With N12, we obtain for neutral interstitial lithium in BSF (space group Amm2) (24-atom cell, chemical potentials of the pure elements) (remark: doubtful: it includes the strain energy of another functional's geometry) a defect formation enthalpy ΔH_f of -0.32 eV.
With r2SCAN meta-GGA, we obtain for a neutral titanium vacancy defect (site 2 of 3) in Ti3TaWC5 (space group R3m) (40-atom cell, chemical potentials of the pure elements) (remark: doubtful: the cell's symmetry or starting geometry may have kept it from a lower structure) a defect formation enthalpy ΔH_f of 7.48 eV.